{"formula": "Ti3Pt5", "sg": "Ibam", "case": "r2SCAN structure, axes a < c < b", "xc": "LAK + Boltzmann transport with a constant mean free path", "remark": "not checked against measurements", "transverse ordinary magnetoresistance Δρ/ρ_0 (three-axis mean, B × mean free path = 100 T·nm) [%]": 2.4, "transverse ordinary magnetoresistance Δρ/ρ_0 (three-axis mean, B × mean free path = 1000 T·nm) [%]": 56, "longitudinal orbital MR (three-axis average, field × mean free path = 100 T nm) [%]": 1.3, "longitudinal orbital MR (three-axis average, field × mean free path = 1000 T nm) [%]": 20}
{"formula": "gas-phase dissociative ionization e⁻ + n-C3F7 → CF3CF2CF⁺ (rearranged) + F + 2 e⁻", "case": "parent molecule: heptafluoropropyl radical", "xc": "ωB97M-V//ωB97X-D3(BJ)", "remark": "not checked against measurements", "thermochemical onset at 0 K [eV]": 13.81}
{"formula": "reaction SiH4* → SiH3* + H* on Si-terminated ZrSi2(021) (axes c < a < b)", "xc": "rev-vdW-DF2", "remark": "this method missed its lab check; DFT didn't follow the whole path", "activation energy from the adsorbed reactant [eV]": 0.17, "transition-state level on the energy profile, with the gas-phase reactant as zero [eV]": -0.18}
{"formula": "free-standing (110) slab of polar orthorhombic (Pca21) Hf0.5Zr0.5O2 with 8 cation layers", "case": "bare slab strained biaxially to -1.5%, with c as the polar axis and Hf planes alternating with Zr planes", "xc": "r2SCAN+rVV10", "remark": "not checked against measurements; the k-mesh can miss a band edge", "average ionization potential of the two surfaces [eV]": 5.67, "E_ea averaged over the two sides [eV]": 1.75, "computed band gap (counting any surface states) [eV]": 3.9}
{"formula": "amorphous Ta2O5 with 4.7 OH per nm²", "case": "reaction O-H* + Ru(EtCp)(dmpd) → O-Ru(EtCp)* + Hdmpd (Ru(EtCp)(dmpd) = (2,4-dimethylpentadienyl)(ethylcyclopentadienyl)ruthenium), 1.27 nm² cell", "xc": "HSE06-D3(BJ)//r2SCAN+rVV10", "remark": "not checked against measurements; one patch of a glass that a learned potential made; the slab has a lower form", "reaction energy before product desorption, relative to the separated reactants [eV]": -1.07, "reaction energy to the fully separated products, referenced to the separated reactants [eV]": 0.79, "ΔE_rxn (separated reactants → separated products, surface annealed) [eV]": -0.03, "gaseous product desorption energy [eV]": 1.86}
{"formula": "adsorbate-free Ir(111)", "case": "reaction OH* → O* + H* (ligand's decomposition on a metal; following H2O → OH* + H), 1.02 nm² simulation cell", "xc": "rev-vdW-DF2//r2SCAN+rVV10", "remark": "not checked against measurements", "reaction energy (negative = exothermic) [eV]": -0.22}
{"formula": "gas-phase silylation MoCp(CO)2(NO) + SiH4 → Mo(SiH3)(CO)2(NO) + CpH", "xc": "ωB97X-D3(BJ)", "Δ_rS(298 K, 1 bar) [J/(mol K)]": 40.7, "ZPE contribution to the enthalpy of reaction [kJ/mol]": 0.8}
{"formula": "gas-phase reaction AsH2Me → AsH + CH4", "xc": "transition-state theory on ωB97M(2)//PBE0-D3(BJ)", "remark": "not checked against measurements; the products need a change of spin", "log10 of the high-pressure-limit rate constant in s⁻¹ at 200 °C": -9.5, "log10 of the high-pressure-limit rate constant in s⁻¹ at 300 °C": -5.5, "log10 of the high-pressure-limit rate constant in s⁻¹ at 400 °C": -2.6}